DFT results

[WC] tetragonal Rb2PbBr2I2 (I4/mmm, No. 139): formation energy = -1.59 eV per atom
[DFT (LDA)] SbNO2Cl6 (Cmmm) (remark: doubtful: it includes the strain energy of another functional's geometry): formation energy = -0.63 eV per atom
[WC] RbVBr3 (P63/mmc) (remark: doubtful: it includes the strain energy of another functional's geometry): formation energy = -1.35 eV per atom
[r2SCAN+D3(BJ)] monoclinic Sn4S6TeSe (Pm, No. 6): formation energy = -0.36 eV per atom
[PET-OMat-S (machine-learned potential)] Fe3Cu (Cmcm): formation energy = 0.14 eV per atom
[DFT (LDA)] tetragonal Ir6SnGe (P4_2/mcm, No. 132) (remark: doubtful: it includes the strain energy of another functional's geometry): formation energy = 0.01 eV per atom
[BEEF-vdW] trigonal Ni5CuIn9 (P31m, No. 157) (remark: doubtful: it includes the strain energy of another functional's geometry): formation energy = -0.09 eV per atom
[RPA@r2SCAN] LiLa2O3H (Immm): formation energy = -2.74 eV per atom
[OFR2] cubic CaMnF6 (Fm-3m, No. 225): formation energy = -2.99 eV per atom
[r2SCAN+rVV10] Zr2STe3 (P-3m1): formation energy = -1.24 eV per atom
[WC] tetragonal BaSrCa4P2Sb2 (I4mm, No. 107) (remark: doubtful: it includes the strain energy of another functional's geometry): formation energy = -1.03 eV per atom
[PBE+U] monoclinic LiTl2CoF6 (C2/c, No. 15): formation energy = -2.37 eV per atom
[SevenNet-0 (machine-learned potential)] Lu2Nb2SiO9 (C2/m): formation energy = -2.93 eV per atom
[r2SCAN+rVV10] orthorhombic C3N (Cmmm, No. 65): formation energy = -0.04 eV per atom
[SevenNet-l3i5 (machine-learned potential)] Hf3S4Te2 (C2/m) (remark: doubtful: it includes the strain energy of another functional's geometry): formation energy = -1.32 eV per atom
[MACE-MPA-0 (machine-learned potential)] monoclinic Au6CuAl2 (C2/m, No. 12): formation energy = -0.20 eV per atom